With CHGNet 0.3.0 (machine-learned potential), we obtain for α-cristobalite SiO<sub>2</sub> (100) [P4<sub>1</sub>2<sub>1</sub>2] (d<sub>slab</sub> = 5.0 Å) a surface energy γ of 0.54 J m⁻². In the lab, SiO2 (phase not stated) shows a mean surface energy of 0.287 J/m².

Calculations on Mg<sub>2</sub>Zn<sub>3</sub>Te<sub>5</sub> (010) [R3m] (d<sub>slab</sub> = 6.6 Å) with DFT (PBEsol) yield a surface energy γ of 0.33 J m⁻².

Calculations on the (100) surface of Si2CGe [P-4m2] (5.2 Å film) with optB88-vdW (remark: doubtful: it includes the strain energy of another functional's geometry) yield a surface energy γ of 1.30 J m⁻².

Calculations on NaAgH<sub>2</sub>F<sub>4</sub> (010) [C2/m] (d<sub>slab</sub> = 3.5 Å) with DFT (PBEsol) yield a surface energy γ of 0.18 J m⁻².

Calculations on the (11-20) surface of ZrTiC2 [R-3m] (4.8 Å film) with r2SCAN meta-GGA (remark: doubtful: it includes the strain energy of another functional's geometry) yield a surface energy γ of 3.59 J m⁻².

Calculations on bcc Au (110) (d<sub>slab</sub> = 11.5 Å) with EAM (force field) yield a surface energy γ of 0.81 J m⁻². In experiments on Au (Fm-3m), the mean surface energy is 1.39 J/m² (at melting point).

Calculations on CdHg<sub>2</sub>STe<sub>2</sub> (11-20) [P3m1] (d<sub>slab</sub> = 9.1 Å) with DFT (PBE) yield a surface energy γ of 0.10 J m⁻².

Calculations on dhcp Co (10-10) [P6<sub>3</sub>/mmc] (d<sub>slab</sub> = 4.3 Å) with DFT (PBE) yield a surface energy γ of 2.24 J m⁻². Experimentally, Co (phase not stated) has a mean surface energy of 2.282 J/m² (high temperature, printed temperature unit doubtful).

With DFT (PBE), we obtain for orthorhombic PtSi (010) (d<sub>slab</sub> = 5.4 Å) (remark: doubtful: it includes the strain energy of another functional's geometry) a surface energy γ of 1.55 J m⁻².

Calculations on Ga<sub>5</sub>P<sub>2</sub>As<sub>2</sub>Sb (11-20) [R3m] (d<sub>slab</sub> = 4.1 Å) with MACE-MPA-0 (machine-learned potential) yield a surface energy γ of 0.49 J m⁻².

Calculations on TiPtSi (010) [Pnma] (d<sub>slab</sub> = 5.7 Å) with DFT (PBEsol) yield a surface energy γ of 2.53 J m⁻².

With DFT-LDA, we obtain for HfMoN<sub>2</sub> (11-20) [P-6m2] (d<sub>slab</sub> = 10.8 Å) (remark: doubtful: it includes the strain energy of another functional's geometry) a surface energy γ of 1.84 J m⁻².

Calculations on the (010) face of zuktamrurite (FeP<sub>2</sub>) (d<sub>slab</sub> = 8.5 Å) with r2SCAN meta-GGA (remark: doubtful) yield a surface energy γ of 1.83 J m⁻².

With DFT (PBEsol), we obtain for Cd<sub>3</sub>SSe<sub>2</sub> (10-10) [P-3m1] (d<sub>slab</sub> = 6.8 Å) a surface energy γ of 0.59 J m⁻².

With DFT (PBE), we obtain for PtGe<sub>2</sub> (010) [Pnnm] (d<sub>slab</sub> = 12.6 Å) a surface energy γ of 1.02 J m⁻².

Calculations on Ni<sub>2</sub>B (101) [I4/mcm] (d<sub>slab</sub> = 6.4 Å) with PET-OMat-S (machine-learned potential) yield a surface energy γ of 2.27 J m⁻².

With MACE-MPA-0 (machine-learned potential), we obtain for the (100) surface of Mg4ZnO5 [C2/m] (4.3 Å film) a surface energy γ of 2.68 J m⁻².

With MACE-MPA-0 (machine-learned potential), we obtain for MgO (001) (d<sub>slab</sub> = 8.4 Å) a surface energy γ of 0.74 J m⁻². In the lab, it shows a surface energy of 1.2 J/m² ((001) face, extrapolated to 0 K, cleavage or contact angle).

Calculations on the (010) surface of ZrTiSi2 [Pmc21] (15.4 Å film) with DFT (PBE) (remark: doubtful: it includes the strain energy of another functional's geometry) yield a surface energy γ of 2.26 J m⁻².

With DFT (PBE), we obtain for rhombohedral GeTe (11-20) (d<sub>slab</sub> = 10.4 Å) (remark: doubtful: it includes the strain energy of another functional's geometry) a surface energy γ of 0.35 J m⁻².

With DFT (PBE), we obtain for CdTe (110) (d<sub>slab</sub> = 13.8 Å) (remark: doubtful: it includes the strain energy of another functional's geometry) a surface energy γ of 0.19 J m⁻².

With SCAN, we obtain for LiBeAs (100) [P4/nmm] (d<sub>slab</sub> = 11.2 Å) (remark: doubtful: it includes the strain energy of another functional's geometry) a surface energy γ of 0.66 J m⁻².

With PET-OMat-S (machine-learned potential), we obtain for the (10-10) surface of CdSn2Te3 [P-3m1] (3.9 Å film) a surface energy γ of 0.26 J m⁻².

With DFT (PBEsol), we obtain for Ru<sub>3</sub>Pt (100) [Imm2] (d<sub>slab</sub> = 5.4 Å) a surface energy γ of 3.28 J m⁻².